Computed values

We ran r2SCAN shifted to the HSE06 gap on the cesium lithium neptunium oxide Cs4LiNp3O12 (Immm) and found that its direct optical absorption onset E_onset at 1 μm⁻¹ is 3.72 eV, its calculated absorption onset energy minus bandgap is 0.93 eV, its direct optical absorption onset E_onset at 10 μm⁻¹ is 4.50 eV, its direct absorption coefficient at 589 nm is 0.00 per μm and its theoretical maximum power conversion efficiency of a 0.5 μm thick solar cell from direct absorption is 0.4 %.
When the strontium iron molybdenum oxide Sr3Fe2MoO9 (P-3m1) is calculated with HSE06, the max abs(m) in Fe atomic spheres is 3.90 μ_B.
When Ge2WF8 (P-1) is calculated with r2SCAN+U+rVV10, the B/G is 1.63, the longitudinal wave speed c_L is 2.80 km/s, the transverse wave speed c_T is 1.62 km/s, the mean sound velocity v_m is 1.80 km/s, the T_D is 218 K and the minimum lattice thermal conductivity is 0.56 W/(m K).
When the strontium titanium niobium oxide SrTi2Nb2O6 (P4/mmm) is calculated with r2SCAN+U, the absorption cross section per unit volume of a small sphere in water from 400 to 700 nm is 21 μm²/μm³ and the absorption cross section per unit volume of a small sphere in water from 700 to 1350 nm is 9.4 μm²/μm³.
When the lanthanum yttrium chromium carbide LaYCr2C3 (Cm) is calculated with r2SCAN, the shortest Cr–C distance is 1.88 Å, the shortest Y–C distance is 2.49 Å and the shortest La–C distance is 2.60 Å.
When C6HN2OS4 (Fdd2) is calculated with r2SCAN+rVV10, the ε_1 at 633 nm is 1.4 and the optical dielectric constant (imaginary part, 633 nm) is 8.6.
We ran r2SCAN on double perovskite GdO6SbSr2 and found that its avg. Bader charge (Sr) is 1.62 e, its avg. Bader charge (Gd) is 2.13 e, its avg. Bader charge (Sb) is 3.04 e and its avg. Bader charge (O) is -1.40 e.
When pyrochlore In2Mn2O7 is calculated with r2SCAN+U, the Bader volume averaged over Mn sites is 6.7 Å³, the Bader volume averaged over In sites is 11.4 Å³ and the Bader volume averaged over O sites is 11.3 Å³.